Computed values

When the (110) surface plane of chalcopyrite zinc silicon phosphide (7.6 Å film) is calculated with r2SCAN, the electron affinity is 4.61 eV.

We ran PBE on the (010) surface plane of orthorhombic aluminum oxide (Al<sub>2</sub>O<sub>3</sub>) in Pnnm, no. 58 (9.7 Å film) and found that its ionization energy is 7.41 eV.